[PET-OMat-S (machine-learned potential)] Fe3Ni7 (#12), +3% biaxial strain parallel to (001): atomic volume = 11.5 Å³/atom
[DFT-HSE06] AgCuCoSn (#47): atomic volume = 14.9 Å³/atom